Computed values

According to HISS, BeTi in Pm-3m has a theoretical highest occupied to lowest unoccupied eigenvalue gap of 0.000 eV.
According to SCAN+rVV10, the (001) surface of Au2Cu3Al2 in C2/m (18.9 Å film) (remark: doubtful: it includes the strain energy of another functional's geometry) has a surface energy σ of 1.57 J m⁻².
According to r2SCAN meta-GGA, As substituting for Ge in BaRh2Ge2 in I4/mmm (with 10% arsenic) has a density of states within about 0.4 eV of the Fermi energy of 0.327 states/eV per atom.
At the r2SCAN meta-GGA level, the (010) surface plane of ordered In0.25Al0.75Sb in Cm (8.9 Å thick) shows a theoretical direct gap E_g,dir of 1.461 eV.
According to HSE06 hybrid DFT, a neutral Pt vacancy in VPt2Pd6 in Fmmm (27-atom cell, from the pure elements) (remark: doubtful: it includes the strain energy of another functional's geometry) has a formation enthalpy of 1.31 eV.
According to r2SCAN+rVV10+SOC, Ga substituting for Cd in CdHg3STe3 in R3m (substitution level 1/4) (remark: doubtful: it includes the strain energy of another functional's geometry) has a substitution energy of 0.69 eV.
According to rVV10, CoTeBr in C2/m has an a-axis lattice constant of 13.24 angstrom, a cell parameter along the b axis of 3.674 angstrom, a c of 6.589 angstrom, a D_calc of 6.215 g/cm³, a mean nearest-neighbour distance of 2.538 angstrom and an average distance between Co and its 6 nearest neighbours of 2.550 angstrom.
According to WC, the (100) surface plane of CaFeNiSi2 in I-4m2 (11.6 Å thick) has a density of states within about 0.2 eV of the Fermi energy of 0.634 states/eV per atom, a spin polarization P close to the Fermi level of -6.48 % and a maximum spin magnetic moment on a single atom of 2.150 Bohr magnetons.
At the DFT-LDA level, the neutral Zr vacancy (4-fold site) in Zr4SiC2 in P21/m (28-atom supercell, referenced to the pure elements) (remark: doubtful: it includes the strain energy of another functional's geometry) shows a formation enthalpy of 6.42 eV.
According to r2SCAN+D3(BJ), the neutral Ge vacancy in Zr3Nb2Ge3 in P63/mcm (periodic cell with 32 atoms) has a density of states within about 0.4 eV of the Fermi energy of 0.573 states/eV per atom.
At the HISS level, a sheet of SbP in R3m (1 layer) (remark: doubtful) shows an electron affinity (EA) of 3.28 eV.
At the HISS level, AuSnSbTe3 in P21/m shows a theoretical band gap of 0.66 eV.